amorphous In-Zn oxide (In:Zn = 2:1), In atom (bonded to 5 O; to 6 O without the defect; 2.46 Å from the defect) at an O vacancy (charge 0; the missing O was bonded to 4 In; nearest metals In at 1.7 Å, In at 2.4 Å, In at 2.5 Å, In at 2.8 Å and Zn at 3.7 Å)
functional: DFT (r2SCAN)
remark: such values missed their lab check, which had only other elements; a learned potential made the glass; includes a lasting rearrangement of the glass
C_Q(¹¹⁵In): 287 MHz
electric-field-gradient (EFG) asymmetry η: 0.64

amorphous ternary oxide containing indium and gallium in a mole ratio of 3 to 1, In atom (bonded to 6 O at 2.10 to 2.26 Å), quenched structure 7, no defects
functional: r²SCAN with semicore states
remark: such values missed their lab check, which had only other elements; a learned potential made the glass; the sign means little, as η is near 1
C_Q(¹¹⁵In): -89 MHz